DFT results

* ZrTa3V8 (P3m1, no. 156), neutral vanadium-site vacancy (site 3 of 4), supercell size: 36 atoms: HSE06 hybrid DFT average DOS within approximately ±0.4 eV of the Fermi level 0.818 states/eV per atom
* TiCr2 (Fd-3m), W substituting for Ti, 1 in 8: HSE06 hybrid DFT average DOS within approximately ±0.4 eV of the Fermi level 0.377 states/eV per atom
* KGdTe4(1 0 0) (P4/nbm, no. 125), slab thickness = 13.5 Å: HSE12s computed VBM–CBM gap 1.3 eV
* BaFe2Si2 (I4/mmm), (101) surface, 3.8 Å film: DFT (PBEsol) magnetic moment per atom 0.6 μ_B/atom